rhombohedral TlHg3Cd3SnAs3Se12 (R3), temperature: 200 by r²SCAN+rVV10 -> highest principal lattice thermal conductivity (LTC) at 200 K from an r2SCAN phonon BTE calculation 0.39 W/(m K), mean κ_lat at 200 K with no phonon–isotope scattering (r2SCAN phonon BTE) 0.29 W/(m K), four-phonon contribution to the total scattering rate of heat-carrying phonons at 200 K (BTE, r2SCAN) 19.7 %, phonon MFP at 50% of cumulative κ_L at 200 K from the Boltzmann transport equation with r2SCAN 6.6 nm, BTE-calculated LTC along the a axis at 200 K using r2SCAN 0.24 W/(m K), κ_ph(200 K) parallel to b from the Peierls–Boltzmann equation at the r²SCAN level 0.24 W/(m K)